Computed values

The mean line of the regular O atoms inside the amorphous SiO2 in a stack of structural model 2 of SiO₂ on (001)-oriented Si was studied in PBEsol on HSE06 geometries (remark: one small model of the interface), where its RMS deviation of per-atom initial-state O 1s shifts from their mean equals 0.11 eV.

The 96 O atoms in a-In–Ga–Zn–O with cation ratio In:Ga:Zn = 4:2:3 (quenched sample no. 2, free of defects) was studied in r2SCAN (remark: not checked against measurements; a learned potential made the glass), where its one-sigma scatter of initial-state 1s BE shifts among O atoms equals 0.33 eV, its minimum initial-state O 1s binding energy shift relative to the mean equals -0.60 eV and its highest O 1s binding energy shift from the atoms' average in the initial-state approximation equals 0.83 eV.

Within r2SCAN, the 96 O atoms in amorphous InGaZnO₄ quenched at 3 K/ps (quenched sample no. 3, free of defects) (remark: not checked against measurements; a learned potential made the glass) is found to have a one-sigma scatter of initial-state 1s BE shifts among O atoms of 0.36 eV, a minimum initial-state O 1s binding energy shift relative to the mean of -0.91 eV and a highest O 1s binding energy shift from the atoms' average in the initial-state approximation of 1.07 eV.

The mean line of the regular O atoms inside the amorphous SiO2 in a stack of SiO₂/Ge(001) was studied in PBEsol on HSE06 geometries (remark: one small model of the interface), where its RMS deviation of per-atom initial-state O 1s shifts from their mean equals 0.13 eV.

The 102 O atoms in amorphous In-Ga-Zn oxide (In:Ga:Zn = 4:1:1) (defect-free, quenched sample 3) was studied in r2SCAN (remark: not checked against measurements; a learned potential made the glass), where its one-sigma scatter of initial-state 1s BE shifts among O atoms equals 0.31 eV, its minimum initial-state O 1s binding energy shift relative to the mean equals -0.69 eV and its highest O 1s binding energy shift from the atoms' average in the initial-state approximation equals 0.90 eV.

Within PBEsol on HSE06 geometries, the mean line of the regular O atoms inside the amorphous InGa3Zn2O8 in a stack of amorphous InGa₃Zn₂O₈ with an amorphous HfO₂ overlayer (remark: one small model of the interface) is found to have an RMS deviation of per-atom initial-state O 1s shifts from their mean of 0.37 eV.

Within PBEsol on r2SCAN geometries, the mean line of the regular O atoms 3 to 5.5 Å from the metal in the amorphous HfO2 in a stack of amorphous HfO₂ sandwiched between TaN(001) electrodes with 4.8 additional O atoms/nm² (remark: one small model of the interface; the stack has a lower, rebuilt form) is found to have an RMS deviation of per-atom initial-state O 1s shifts from their mean of 0.27 eV.

Within PBEsol on r2SCAN geometries, the mean line of the regular O atoms 3 to 5.5 Å from the metal in the amorphous HfO2 in a stack of amorphous HfO₂ sandwiched between TiN(001) electrodes with 5.2 additional O atoms/nm² (remark: one small model of the interface; the stack has a lower, rebuilt form) is found to have an RMS deviation of per-atom initial-state O 1s shifts from their mean of 0.27 eV.

The 90 O atoms in amorphous In-Ga-Zn oxide (In:Ga:Zn = 1:1:2) (defect-free, quenched sample 6) was studied in r2SCAN (remark: not checked against measurements; a learned potential made the glass), where its one-sigma scatter of initial-state 1s BE shifts among O atoms equals 0.37 eV, its minimum initial-state O 1s binding energy shift relative to the mean equals -0.72 eV and its highest O 1s binding energy shift from the atoms' average in the initial-state approximation equals 1.36 eV.

Within PBEsol on HSE06 geometries, the mean line of the regular O atoms inside the amorphous HfO2 in a stack of HfO₂/Si(001) (remark: one small model of the interface) is found to have an RMS deviation of per-atom initial-state O 1s shifts from their mean of 0.27 eV.

Within r2SCAN, the 108 O atoms in a-In-Ga-O (cation ratio In:Ga = 1:5) (quenched sample no. 2, free of defects) (remark: not checked against measurements; a learned potential made the glass) is found to have a one-sigma scatter of initial-state 1s BE shifts among O atoms of 0.34 eV, a minimum initial-state O 1s binding energy shift relative to the mean of -0.85 eV and a highest O 1s binding energy shift from the atoms' average in the initial-state approximation of 1.13 eV.